First-principles data

At the PBE+D3(BJ) level, BiSbSeTe2 (R3m, no. 160) shows a volume per atom of 30.5 A^3/atom.
At the PET-MAD-S 1.6 (machine-learned potential) level, a neutral vacancy on the carbon sublattice (VC) in Ti2InC MAX phase (32-atom supercell, referenced to the pure elements) shows a formation energy E_f of 3.58 eV.
At the r2SCAN level, In5GaAs6 (Amm2, no. 38) shows a D(E) averaged from about 0.4 eV below to about 0.4 eV above EF of 0.283 states/eV per atom.
At the PET-OMat-S+D3(BJ) (machine-learned potential) level, a freestanding sheet of In3GaSe4 (P21/m, no. 11) (2L) shows a cleavage energy Ecl of 0.30 J/m^2.
According to AM05, substitutional germanium on the phosphorus site (GeP) (next to 1 Al and 3 In) in In3AlP2As2 (R3m, no. 160) (x_Ge = 12.5%) (remark: doubtful: the moment doesn't fit the electron count, so bands are partly filled on this k-mesh) has a total magnetization of the cell of 0.528 Bohr magnetons and a largest local magnetic moment (spin contribution) of 0.135 Bohr magnetons.
At the PBE+D3(BJ) level, the (10-10) surface of wurtzite CdO (P63mc) (12.6 Å film) shows a conduction band minimum below the vacuum level of 5.21 eV.
According to SevenNet-0+D3(BJ) (machine-learned potential), Sn2SiGeO8 (I-4, no. 82) has a bulk modulus K of 192 GPa.
At the SCAN level, the MgC2 (0 0 1) surface (I4/mmm, no. 139) (16.9 Å slab) shows a conduction band minimum below the vacuum level of 4.66 eV.
At the PBEsol level, neutral aluminum on the molybdenum site (AlMo) in MoAl5 (P6322, no. 182) (48-atom simulation cell) shows a D(E) averaged from about 0.4 eV below to about 0.4 eV above EF of 0.282 states/eV per atom.
According to PBEsol+D3(BJ), a neutral Ge-on-Si antisite (site 1 of 2) in GeSi5N8 (I-4) (28-atom cell) has a theoretical width of the largest electronic gap close to EF of 3.494 eV and a theoretical E_LUMO − E_HOMO of 3.494 eV.
At the PET-MAD-S 1.6 (machine-learned potential) level, the InBNAs (11-20) surface (R3m, no. 160) (6.9 Å slab) shows a surface energy σ of 0.84 J/m^2.
At the WC level, the (110) surface of AuAgZn2 (Fm-3m) (4.4 Å film) shows a work function Φ of 4.53 eV.
According to PBE, a sheet of NbWTe3Se (remark: doubtful) has a work function Φ of 4.94 eV.
At the r2SCAN level, Al6P3Sb2As (Pm, no. 6) shows a volume per atom of 23.6 A^3/atom.
At the PBE level, the LaIrGe3 (1 0 0) surface (I4mm, no. 107) (11.2 Å slab) shows a surface energy σ of 0.94 J/m^2.
According to PBE+D3(BJ), substitutional titanium on the niobium site (TiNb) in SbNbS4 (P3m1, no. 156) (1 of 4 replaced) has a substitution energy E_sub of -0.85 eV.
According to PBE, the Ni2Cu3 (0 0 1) surface (C2/m, no. 12) (4.0 Å slab) has a largest local magnetic moment (spin contribution) of 0.395 Bohr magnetons.
At the LDA level, rock-salt ZrN (remark: doubtful: it includes the strain energy of another functional's geometry) shows a ΔHf of -2.18 eV atom⁻¹. In the lab, it shows a formation enthalpy of -365.5 kJ/mol (B1).
At the vdW-DF-cx level, Zn substituting for Ga (next to 2 Ga and 10 Pt) in Pt5Ga3 (Cmmm) (1 in 12) (remark: doubtful: it includes the strain energy of another functional's geometry) shows a substitution energy E_sub of -0.35 eV.
According to HSE06, Ga4TeSe2S (P3m1, no. 156) has a theoretical width of the largest electronic gap close to EF of 1.242 eV and a theoretical E_LUMO − E_HOMO of 1.242 eV.
According to PBEsol, In substituting for Ge in GeSi3C3Sn (P3m1) (1 in 4) has a substitution energy E_sub of 0.12 eV.
According to BLYP, ZrMoWN3 (Cmc21, no. 36) (remark: doubtful: it includes the strain energy of another functional's geometry) has a ΔHf of -0.80 eV atom⁻¹.
According to PBEsol, Al2Ga2PAs3 (Pm) has a unit cell dimension a of 5.608 Å, a b-axis length of 3.971 Å and a c-axis length of 7.951 Å.
At the PBE+D3(BJ) level, a freestanding sheet of Hf2TiSnS8 (Cm, no. 8) (2L) (remark: doubtful) shows an E_vac − E_VBM of 6.35 eV.
At the PBEsol level, RbTiPBr2 (P-6m2) shows a volume per atom of 28.9 A^3/atom.
According to PBE, MnSTe (Pca21, no. 29) has a magnetic moment per atom of 0.38 Bohr magnetons per atom.
At the PBE level, LaYScAlO6 (R3) shows a theoretical Eg of 4.50 eV.
According to HSE06@PBE, a freestanding sheet of Al2InGaTeSe3 (Cm, no. 8) (4L) has a theoretical minimum direct band gap of 1.625 eV.
According to PBEsol, substitutional cadmium on the indium site (CdIn) in Al3InN4 (P-43m, no. 215) (1 of 4 replaced) has a theoretical width of the largest electronic gap close to EF of 2.036 eV and a theoretical E_LUMO − E_HOMO of 0.000 eV.
According to r2SCAN+D3(BJ), the (101) surface of ZrO2 (P42/nmc) (14.7 Å film) has a surface energy σ of 1.49 J/m^2. In the lab, ZrO2 (tetragonal, P42/nmc) shows a mean surface energy of 0.9 J/m² (nanostructure, surface enthalpy, nanocrystalline samples, area from XRD crystallite size, oxide melt solution calorimetry).
According to PBEsol, CsKCd2Cl6 (Fm-3m, no. 225) (remark: doubtful: the cell and its end members may not have kept one structure) has an enthalpy of mixing ΔH_mix from the Pm-3m end members CsCdCl3 and KCdCl3 of 0.654 meV per atom.
At the PBE+rVV10L level, the (100) surface of TaNbO5 (Pmn21) (5.8 Å film) (remark: doubtful: it includes the strain energy of another functional's geometry) shows a surface energy σ of 0.77 J/m^2.